## Ca2ZnRu2 [C2/m, No. 12]
DFT-PBEsol results
electronic DOS in a window of about ±0.4 eV centered on the Fermi energy: 0.476 states/eV per atom
maximum zone-centre vibrational frequency of the computational cell: 280.7 cm⁻¹

## GeSi5C5Sn [P3m1, No. 156]
TM results
electronic DOS in a window of about ±0.4 eV centered on the Fermi energy: 0.126 states/eV per atom

## AlB2-type zirconium diboride
DFT-HSE06 results
electronic DOS in a window of about ±0.4 eV centered on the Fermi energy: 0.091 states/eV per atom

## PdSe5 [P2/m]
DFT-PBEsol results
electronic DOS in a window of about ±0.4 eV centered on the Fermi energy: 0.338 states/eV per atom
Voigt–Reuss–Hill shear modulus: 24.99 GPa
Young's modulus E in the Hill approximation: 64.94 GPa
maximum zone-centre vibrational frequency of the computational cell: 227.8 cm⁻¹
VRH Poisson's ratio: 0.299
polycrystalline P-wave velocity: 3.624 km/s

## Y6Zn3AlGa2 [Immm], +3.6% uniaxial strain along [001]
DFT (LDA) results
electronic DOS in a window of about ±0.4 eV centered on the Fermi energy: 0.678 states/eV per atom

## HfSeTe [P3m1, No. 156]
rVV10 results
electronic DOS in a window of about ±0.4 eV centered on the Fermi energy: 0.214 states/eV per atom

## CSi13 [R3m, No. 160]
DFT-r2SCAN results
electronic DOS in a window of about ±0.4 eV centered on the Fermi energy: 0.039 states/eV per atom

## Be3RuTi4 [Im-3m, No. 229]
WC results
electronic DOS in a window of about ±0.4 eV centered on the Fermi energy: 0.512 states/eV per atom

## CaCd2GaAl [C2, No. 5]
DFT-PBEsol results
electronic DOS in a window of about ±0.4 eV centered on the Fermi energy: 0.332 states/eV per atom
maximum zone-centre vibrational frequency of the computational cell: 262.0 cm⁻¹

## Pd5Ge7 [I4mm]
SG4 results
electronic DOS in a window of about ±0.4 eV centered on the Fermi energy: 0.384 states/eV per atom

## Ca2ReNi2 [C2/m, No. 12]
DFT-r2SCAN results
electronic DOS in a window of about ±0.4 eV centered on the Fermi energy: 0.814 states/eV per atom
Voigt–Reuss–Hill shear modulus: 40.68 GPa
Young's modulus E in the Hill approximation: 104.9 GPa
maximum zone-centre vibrational frequency of the computational cell: 255.4 cm⁻¹
VRH Poisson's ratio: 0.289
polycrystalline P-wave velocity: 4.517 km/s

## BaRhSi3 [Fmm2, No. 42]
LAK results
electronic DOS in a window of about ±0.4 eV centered on the Fermi energy: 0.394 states/eV per atom

## Y3ScGe4 [Cm, No. 8]
DFT-r2SCAN results
electronic DOS in a window of about ±0.4 eV centered on the Fermi energy: 0.476 states/eV per atom
maximum zone-centre vibrational frequency of the computational cell: 223.0 cm⁻¹
mixing energy relative to ScGe and YGe in the Cmcm structure: 22.89 meV/atom

## CdB2C2 [Pnnm]
DFT-r2SCAN results
electronic DOS in a window of about ±0.4 eV centered on the Fermi energy: 0.070 states/eV per atom

## MgCuAs [P4/nmm, No. 129]
rVV10 results
electronic DOS in a window of about ±0.4 eV centered on the Fermi energy: 0.092 states/eV per atom

## ScZrNiZn [P4mm, No. 99]
WC results
electronic DOS in a window of about ±0.4 eV centered on the Fermi energy: 0.890 states/eV per atom

## La3YSc4Sb4 [I4mm, No. 107], sheared by +3.6% between the [001] and [100] axes
DFT-r2SCAN results
electronic DOS in a window of about ±0.4 eV centered on the Fermi energy: 0.974 states/eV per atom
energy relative to the unstrained structure: 3.757 meV/atom
shearing stress (τ): 1.180 GPa

## La4BiSbO4 [Cmmm, No. 65]
DFT-HSE06 results
electronic DOS in a window of about ±0.4 eV centered on the Fermi energy: 0.141 states/eV per atom
Voigt–Reuss–Hill shear modulus: 32.92 GPa
Young's modulus E in the Hill approximation: 84.68 GPa
maximum zone-centre vibrational frequency of the computational cell: 536.9 cm⁻¹
mixing energy relative to La2BiO2 and La2SbO2 in the I4/mmm structure: 0.530 meV/atom
VRH Poisson's ratio: 0.286

## Ba6InGaO10 [I-42m, No. 121], (001) plane strained biaxially by +1.5%
rev-vdW-DF2 results
electronic DOS in a window of about ±0.4 eV centered on the Fermi energy: 1.089 states/eV per atom

## Eu6STe5 [C2/m, No. 12]
DFT-PBEsol results
electronic DOS in a window of about ±0.4 eV centered on the Fermi energy: 2.992 states/eV per atom
degree of spin polarisation around EF: 97.19 %
largest on-site spin moment: 6.835 Bohr magnetons

## TiIrPt2 [P4/mmm]
HSEsol results
electronic DOS in a window of about ±0.4 eV centered on the Fermi energy: 0.400 states/eV per atom

## LaHf2Cd3In6 [C2/m, No. 12]
DFT-HSE06 results
electronic DOS in a window of about ±0.4 eV centered on the Fermi energy: 0.309 states/eV per atom

## LaCoAgSi2 [F222, No. 22]
DFT-r2SCAN results
electronic DOS in a window of about ±0.4 eV centered on the Fermi energy: 0.343 states/eV per atom
degree of spin polarisation around EF: -9.36 %
maximum zone-centre vibrational frequency of the computational cell: 371.9 cm⁻¹
largest on-site spin moment: 1.694 Bohr magnetons
mixing energy relative to LaAg2Si2 and LaCo2Si2 in the I4/mmm structure: 89.41 meV/atom

## IrSn2 [Fm-3m]
revTPSS results
electronic DOS in a window of about ±0.4 eV centered on the Fermi energy: 0.440 states/eV per atom